Computed values

compound & case & functional & remark & result \\
\hline
low-density amorphous InGaZnO₄ (5.53 g/cm³) & In atom (with a share of the trapped electrons; neighbours O at 2.14, 2.20, 2.20 and 2.47 Å; nearest metal Ga at 2.60 Å; 1.71 Å from the defect) at an O vacancy (charge 0; the missing O was bonded to 1 In and 2 Ga; nearest metals Ga at 1.5 Å, In at 1.7 Å, Ga at 2.5 Å, Zn at 3.3 Å and In at 3.4 Å) & r2SCAN meta-GGA & a learned potential made the glass & gain of s electrons in the atom's sphere (relative to the same atom without the defect) 0.11 \\
amorphous indium zinc oxide (In:Zn = 1:3 in atomic ratio) with interstitial hydrogen & - & HSE06 + transition-state theory with r2SCAN prefactors & a learned potential made the glass; the activation energy is too high, to judge by measurements & standard deviation over samples of the activation energy of the defect's diffusivity (charge +1, 100 to 400 °C) 0.20 eV \\